First-principles data

According to transition-state theory with Eckart tunneling on PBE0-D3(BJ)//ωB97X-D3(BJ), the gas-phase protolysis Co(acac)2 + HCOOH → Co(HCOO)(acac) + Hacac (Hacac: acetylacetone (enol), acac: acetylacetonate) (remark: the same calculation in ωB97M-V missed its lab check on rates; overstated, as the saddle lies below the reactants) has a log10 k at 100 °C (high-pressure limit, k in cm³ molecule⁻¹ s⁻¹) of -13.9, a log10 k at 200 °C (high-pressure limit, k in cm³ molecule⁻¹ s⁻¹) of -13.9, a log10 k at 300 °C (high-pressure limit, k in cm³ molecule⁻¹ s⁻¹) of -14.0 and a log10 k at 400 °C (high-pressure limit, k in cm³ molecule⁻¹ s⁻¹) of -14.0.
At the transition-state theory with Eckart tunneling on PW6B95-D3(BJ)//ωB97X-D3(BJ) level, H + InCl$_3$ → HCl + InCl$_2$ (abstraction, gas phase) (remark: overstated, as the saddle lies below the reactants) shows a log10 k at 100 °C (high-pressure limit, k in cm³ molecule⁻¹ s⁻¹) of -10.0, a log10 k at 200 °C (high-pressure limit, k in cm³ molecule⁻¹ s⁻¹) of -10.0, a log10 k at 300 °C (high-pressure limit, k in cm³ molecule⁻¹ s⁻¹) of -10.0 and a log10 k at 400 °C (high-pressure limit, k in cm³ molecule⁻¹ s⁻¹) of -10.0.
At the transition-state theory with Eckart tunneling on r²SCAN-D4//ωB97X-D3(BJ) level, the protonolysis reaction TaF$_5$(g) + HCOOH(g) → Ta(HCOO)F$_4$(g) + HF(g) (remark: the same calculation in ωB97M-V missed its lab check on rates; overstated, as the saddle lies below the reactants) shows a log10 k at 100 °C (high-pressure limit, k in cm³ molecule⁻¹ s⁻¹) of -13.5, a log10 k at 200 °C (high-pressure limit, k in cm³ molecule⁻¹ s⁻¹) of -13.7, a log10 k at 300 °C (high-pressure limit, k in cm³ molecule⁻¹ s⁻¹) of -13.8 and a log10 k at 400 °C (high-pressure limit, k in cm³ molecule⁻¹ s⁻¹) of -13.9.
At the transition-state theory with Eckart tunneling on r²SCAN-D4//ωB97X-D3(BJ) level, the gas-phase ligand exchange MoO2F2 + AlH(CH3)2 → MoH(O)2F + Al(CH3)2F (remark: not checked against measurements; in ωB97M-V at 300 °C it's limited by collisions, so only an upper bound; overstated, as the saddle lies below the reactants) shows a log10 k at 100 °C (high-pressure limit, k in cm³ molecule⁻¹ s⁻¹) of -9.5, a log10 k at 200 °C (high-pressure limit, k in cm³ molecule⁻¹ s⁻¹) of -9.4, a log10 k at 300 °C (high-pressure limit, k in cm³ molecule⁻¹ s⁻¹) of -9.4 and a log10 k at 400 °C (high-pressure limit, k in cm³ molecule⁻¹ s⁻¹) of -9.3.
According to transition-state theory with Eckart tunneling on ωB97M-V//ωB97X-D3(BJ), RhCl3 + Al(C2H5)3 → Rh(C2H5)Cl2 + Al(C2H5)2Cl (gas-phase ligand exchange) (remark: not checked against measurements; in ωB97M-V at 300 °C it's limited by collisions, so only an upper bound; a ground state's spin is unsure; overstated, as the saddle lies below the reactants; the pair may be trapped as a complex) has a log10 k at 100 °C (high-pressure limit, k in cm³ molecule⁻¹ s⁻¹) of -9.6, a log10 k at 200 °C (high-pressure limit, k in cm³ molecule⁻¹ s⁻¹) of -9.5, a log10 k at 300 °C (high-pressure limit, k in cm³ molecule⁻¹ s⁻¹) of -9.5 and a log10 k at 400 °C (high-pressure limit, k in cm³ molecule⁻¹ s⁻¹) of -9.5.
According to transition-state theory with Eckart tunneling on r²SCAN-D4//ωB97X-D3(BJ), the gas-phase protolysis Pt(CH3)2(cod) + HCl → Pt(CH3)(cod)Cl + CH4 (cod: 1,5-cyclooctadiene) (remark: the same calculation in ωB97M-V missed its lab check on rates) has a log10 k at 100 °C (high-pressure limit, k in cm³ molecule⁻¹ s⁻¹) of -17.9, a log10 k at 200 °C (high-pressure limit, k in cm³ molecule⁻¹ s⁻¹) of -17.0, a log10 k at 300 °C (high-pressure limit, k in cm³ molecule⁻¹ s⁻¹) of -16.4 and a log10 k at 400 °C (high-pressure limit, k in cm³ molecule⁻¹ s⁻¹) of -16.0.
According to transition-state theory with Eckart tunneling on PW6B95-D3(BJ)//ωB97X-D3(BJ), the vapor-phase oxidative addition (OA) step IrCl(CO)$_3$ + NH$_3$ → IrH(NH$_2$)Cl(CO)$_3$ (remark: the same calculation in ωB97M-V missed its lab check on rates; may be far slower at low pressure) has a log10 k at 100 °C (high-pressure limit, k in cm³ molecule⁻¹ s⁻¹) of -38.0, a log10 k at 200 °C (high-pressure limit, k in cm³ molecule⁻¹ s⁻¹) of -32.9, a log10 k at 300 °C (high-pressure limit, k in cm³ molecule⁻¹ s⁻¹) of -29.5 and a log10 k at 400 °C (high-pressure limit, k in cm³ molecule⁻¹ s⁻¹) of -27.0.
According to transition-state theory with Eckart tunneling on PW6B95-D3(BJ)//ωB97X-D3(BJ), the gas-phase reaction MoO2Br2 + SiH3OH → MoO(OSiH3)(OH)Br2 (second reactant: a molecular model of a lone silanol, in its smallest model; surface modeled: silica) (remark: not checked against measurements) has a log10 k at 100 °C (high-pressure limit, k in cm³ molecule⁻¹ s⁻¹) of -23.3, a log10 k at 200 °C (high-pressure limit, k in cm³ molecule⁻¹ s⁻¹) of -21.7, a log10 k at 300 °C (high-pressure limit, k in cm³ molecule⁻¹ s⁻¹) of -20.6 and a log10 k at 400 °C (high-pressure limit, k in cm³ molecule⁻¹ s⁻¹) of -19.7.
At the transition-state theory with Eckart tunneling on CCSD(T)//ωB97X-D3(BJ) level, the vapor-phase oxidative addition (OA) step MoBr$_4$ + NH$_3$ → MoH(NH$_2$)Br$_4$ (remark: the same calculation in ωB97M-V missed its lab check on rates; needs a change of spin, so may be far slower; may be far slower at low pressure; its basis overbinds saddles with such heavy atoms, so the barrier is probably too low) shows a log10 of the high-pressure-limit rate constant (cm³ molecule⁻¹ s⁻¹) for the singlet pathway at 100 °C of -33.6, a log10 of the high-pressure-limit rate constant (cm³ molecule⁻¹ s⁻¹) for the singlet pathway at 200 °C of -29.3, a log10 of the high-pressure-limit rate constant (cm³ molecule⁻¹ s⁻¹) for the singlet pathway at 300 °C of -26.5 and a log10 of the high-pressure-limit rate constant (cm³ molecule⁻¹ s⁻¹) for the singlet pathway at 400 °C of -24.4.
At the transition-state theory with Eckart tunneling on PW6B95-D3(BJ)//ωB97X-D3(BJ) level, the gas-phase abstraction Pt(CH3)2(cod) + CH3 → Pt(CH2)(CH3)(cod) + CH4 (cod: 1,5-cyclooctadiene) (remark: not checked against measurements) shows a log10 k at 100 °C (high-pressure limit, k in cm³ molecule⁻¹ s⁻¹) of -17.1, a log10 k at 200 °C (high-pressure limit, k in cm³ molecule⁻¹ s⁻¹) of -16.4, a log10 k at 300 °C (high-pressure limit, k in cm³ molecule⁻¹ s⁻¹) of -15.9 and a log10 k at 400 °C (high-pressure limit, k in cm³ molecule⁻¹ s⁻¹) of -15.5.
At the transition-state theory with Eckart tunneling on PW6B95-D3(BJ)//ωB97X-D3(BJ) level, the gas-phase reaction HCl + cyclo[OSiH2OSiH2OSiH2] → HOSiH2OSiH2OSiH2Cl (second reactant: a molecular model of a siloxane ring of three Si; surface modeled: silica) (remark: not checked against measurements; part of the path wasn't followed, so the barrier may be higher) shows a log10 k at 100 °C (high-pressure limit, k in cm³ molecule⁻¹ s⁻¹) of -24.3, a log10 k at 200 °C (high-pressure limit, k in cm³ molecule⁻¹ s⁻¹) of -21.8, a log10 k at 300 °C (high-pressure limit, k in cm³ molecule⁻¹ s⁻¹) of -20.2 and a log10 k at 400 °C (high-pressure limit, k in cm³ molecule⁻¹ s⁻¹) of -19.0.
According to transition-state theory with Eckart tunneling on PW6B95-D3(BJ)//ωB97X-D3(BJ), the homogeneous gas-phase silylation step WOCl$_4$ + SiHCl$_3$ → WO(SiCl$_3$)Cl$_3$ + HCl (remark: not checked against measurements) has a log10 k at 100 °C (high-pressure limit, k in cm³ molecule⁻¹ s⁻¹) of -35.5, a log10 k at 200 °C (high-pressure limit, k in cm³ molecule⁻¹ s⁻¹) of -31.2, a log10 k at 300 °C (high-pressure limit, k in cm³ molecule⁻¹ s⁻¹) of -28.3 and a log10 k at 400 °C (high-pressure limit, k in cm³ molecule⁻¹ s⁻¹) of -26.3.
According to transition-state theory with Eckart tunneling on ωB97M-V//ωB97X-D3(BJ), the gas-phase protolysis RuOF4 + N2H4 → RuO(NH2NH)F3 + HF (remark: this method missed its lab check on rates; in ωB97M-V at 300 °C it's limited by collisions, so only an upper bound; overstated, as the saddle lies below the reactants) has a log10 k at 100 °C (high-pressure limit, k in cm³ molecule⁻¹ s⁻¹) of -9.4, a log10 k at 200 °C (high-pressure limit, k in cm³ molecule⁻¹ s⁻¹) of -9.3, a log10 k at 300 °C (high-pressure limit, k in cm³ molecule⁻¹ s⁻¹) of -9.4 and a log10 k at 400 °C (high-pressure limit, k in cm³ molecule⁻¹ s⁻¹) of -9.6.
According to transition-state theory with Eckart tunneling on PBE0-D3(BJ)//ωB97X-D3(BJ), the abstraction reaction ZrF$_4$ + CH$_3$ → ZrF$_3$ + CH$_3$F in the gas phase (remark: not checked against measurements) has a log10 k at 100 °C (high-pressure limit, k in cm³ molecule⁻¹ s⁻¹) of -37.9, a log10 k at 200 °C (high-pressure limit, k in cm³ molecule⁻¹ s⁻¹) of -32.4, a log10 k at 300 °C (high-pressure limit, k in cm³ molecule⁻¹ s⁻¹) of -28.8 and a log10 k at 400 °C (high-pressure limit, k in cm³ molecule⁻¹ s⁻¹) of -26.3.
According to transition-state theory with Eckart tunneling on PBE0-D3(BJ)//ωB97X-D3(BJ), the gas-phase reaction CoCp(CO) + Si(OH)(OSiH3)3 → CoH(OSi(OSiH3)3)Cp(CO) (second reactant: a molecular model of a lone silanol; surface modeled: silica) (remark: not checked against measurements; needs a change of spin, so may be far slower) has a log10 of the high-pressure-limit rate constant (cm³ molecule⁻¹ s⁻¹) for the singlet pathway at 100 °C of -30.2, a log10 of the high-pressure-limit rate constant (cm³ molecule⁻¹ s⁻¹) for the singlet pathway at 200 °C of -27.7, a log10 of the high-pressure-limit rate constant (cm³ molecule⁻¹ s⁻¹) for the singlet pathway at 300 °C of -26.0 and a log10 of the high-pressure-limit rate constant (cm³ molecule⁻¹ s⁻¹) for the singlet pathway at 400 °C of -24.8.
According to transition-state theory with Eckart tunneling on ωB97M-V//ωB97X-D3(BJ), the gas-phase reaction Si(CH3)3(NHSi(CH3)3) + C6H5OH → Si(CH3)3(OC6H5) + Si(CH3)3(NH2) (second reactant: a molecular model of a phenolic hydroxyl; surface modeled: an oxidised carbon mask, or a resist) (remark: not checked against measurements; part of the path wasn't followed, so the barrier may be higher) has a log10 k at 100 °C (high-pressure limit, k in cm³ molecule⁻¹ s⁻¹) of -27.7, a log10 k at 200 °C (high-pressure limit, k in cm³ molecule⁻¹ s⁻¹) of -25.4, a log10 k at 300 °C (high-pressure limit, k in cm³ molecule⁻¹ s⁻¹) of -23.9 and a log10 k at 400 °C (high-pressure limit, k in cm³ molecule⁻¹ s⁻¹) of -22.8.
According to transition-state theory with Eckart tunneling on PBE0-D3(BJ)//ωB97X-D3(BJ), the gas-phase reaction SiCl(CH3)3 + SiH(OSiH3)3 → Si(CH3)3(Si(OSiH3)3) + HCl (second reactant: a molecular model of a hydride; surface modeled: silica) (remark: not checked against measurements) has a log10 k at 100 °C (high-pressure limit, k in cm³ molecule⁻¹ s⁻¹) of -43.5, a log10 k at 200 °C (high-pressure limit, k in cm³ molecule⁻¹ s⁻¹) of -37.4, a log10 k at 300 °C (high-pressure limit, k in cm³ molecule⁻¹ s⁻¹) of -33.4 and a log10 k at 400 °C (high-pressure limit, k in cm³ molecule⁻¹ s⁻¹) of -30.5.
At the transition-state theory with Eckart tunneling on PBE0-D3(BJ)//ωB97X-D3(BJ) level, the gas-phase reaction Ru(chd)(CO)2 + Si(OH)3(Si(OH)3) → Ru(Si(OH)3)2(chd)(CO)2 (second reactant: a molecular model of an oxygen vacancy, which is an Si-Si bond; surface modeled: silica; chd: 1,3-cyclohexadiene) (remark: not checked against measurements; overstated, as the saddle lies below the reactants) shows a log10 k at 100 °C (high-pressure limit, k in cm³ molecule⁻¹ s⁻¹) of -15.0, a log10 k at 200 °C (high-pressure limit, k in cm³ molecule⁻¹ s⁻¹) of -15.5, a log10 k at 300 °C (high-pressure limit, k in cm³ molecule⁻¹ s⁻¹) of -15.7 and a log10 k at 400 °C (high-pressure limit, k in cm³ molecule⁻¹ s⁻¹) of -15.9.
At the transition-state theory with Eckart tunneling on ωB97M-V//ωB97X-D3(BJ) level, H + SiH$_2$I$_2$ → H$_2$ + SiHI$_2$ (abstraction, gas phase) shows a log10 k at 100 °C (high-pressure limit, k in cm³ molecule⁻¹ s⁻¹) of -11.8, a log10 k at 200 °C (high-pressure limit, k in cm³ molecule⁻¹ s⁻¹) of -11.4, a log10 k at 300 °C (high-pressure limit, k in cm³ molecule⁻¹ s⁻¹) of -11.1 and a log10 k at 400 °C (high-pressure limit, k in cm³ molecule⁻¹ s⁻¹) of -10.9.
According to transition-state theory with Eckart tunneling on ωB97M-V//ωB97X-D3(BJ), the oxidative insertion of Ru(dmbd)(CO)$_2$ into HCl affording RuH(dmbd)Cl(CO)$_2$ in the gas phase (dmbd: 2,3-dimethylbutadiene) (remark: this method missed its lab check on rates; part of the path wasn't followed, so the barrier may be higher; one step's saddle wasn't found in DFT; overstated, as the saddle lies below the reactants; may be far slower at low pressure) has a log10 k at 100 °C (high-pressure limit, k in cm³ molecule⁻¹ s⁻¹) of -10.1, a log10 k at 200 °C (high-pressure limit, k in cm³ molecule⁻¹ s⁻¹) of -10.8, a log10 k at 300 °C (high-pressure limit, k in cm³ molecule⁻¹ s⁻¹) of -11.2 and a log10 k at 400 °C (high-pressure limit, k in cm³ molecule⁻¹ s⁻¹) of -11.5.
At the transition-state theory with Eckart tunneling on CCSD(T)//ωB97X-D3(BJ) level, the protonolysis reaction GeCl$_4$(g) + CH$_3$OH(g) → GeCl$_3$OCH$_3$(g) + HCl(g) (remark: the same calculation in ωB97M-V missed its lab check on rates; its basis overbinds saddles with such heavy atoms, so the barrier is probably too low) shows a log10 k at 100 °C (high-pressure limit, k in cm³ molecule⁻¹ s⁻¹) of -24.3, a log10 k at 200 °C (high-pressure limit, k in cm³ molecule⁻¹ s⁻¹) of -22.1, a log10 k at 300 °C (high-pressure limit, k in cm³ molecule⁻¹ s⁻¹) of -20.6 and a log10 k at 400 °C (high-pressure limit, k in cm³ molecule⁻¹ s⁻¹) of -19.6.
At the transition-state theory with Eckart tunneling on PW6B95-D3(BJ)//ωB97X-D3(BJ) level, the ligand redistribution VOCl$_3$(g) + AlH$_3$(g) → VH(O)Cl$_2$(g) + AlH$_2$Cl(g) (remark: not checked against measurements; in ωB97M-V at 300 °C it's limited by collisions, so only an upper bound; overstated, as the saddle lies below the reactants; the pair may be trapped as a complex) shows a log10 k at 100 °C (high-pressure limit, k in cm³ molecule⁻¹ s⁻¹) of -9.4, a log10 k at 200 °C (high-pressure limit, k in cm³ molecule⁻¹ s⁻¹) of -9.3, a log10 k at 300 °C (high-pressure limit, k in cm³ molecule⁻¹ s⁻¹) of -9.3 and a log10 k at 400 °C (high-pressure limit, k in cm³ molecule⁻¹ s⁻¹) of -9.5.
According to transition-state theory with Eckart tunneling on r²SCAN-D4//ωB97X-D3(BJ), the protonolysis reaction SiH$_2$Cl$_2$(g) + CH$_3$OH(g) → SiH$_2$ClOCH$_3$(g) + HCl(g) (remark: the same calculation in ωB97M-V missed its lab check on rates; part of the path wasn't followed, so the barrier may be higher) has a log10 k at 100 °C (high-pressure limit, k in cm³ molecule⁻¹ s⁻¹) of -18.7, a log10 k at 200 °C (high-pressure limit, k in cm³ molecule⁻¹ s⁻¹) of -17.8, a log10 k at 300 °C (high-pressure limit, k in cm³ molecule⁻¹ s⁻¹) of -17.1 and a log10 k at 400 °C (high-pressure limit, k in cm³ molecule⁻¹ s⁻¹) of -16.6.
At the transition-state theory with Eckart tunneling on r²SCAN-D4//ωB97X-D3(BJ) level, the gas-phase oxidative addition Ru(chd)(CO)2 + HCl → RuH(chd)Cl(CO)2 (chd: 1,3-cyclohexadiene) (remark: the same calculation in ωB97M-V missed its lab check on rates; part of the path wasn't followed, so the barrier may be higher; a lower saddle may exist; overstated, as the saddle lies below the reactants; may be far slower at low pressure) shows a log10 k at 100 °C (high-pressure limit, k in cm³ molecule⁻¹ s⁻¹) of -10.1, a log10 k at 200 °C (high-pressure limit, k in cm³ molecule⁻¹ s⁻¹) of -10.8, a log10 k at 300 °C (high-pressure limit, k in cm³ molecule⁻¹ s⁻¹) of -11.2 and a log10 k at 400 °C (high-pressure limit, k in cm³ molecule⁻¹ s⁻¹) of -11.5.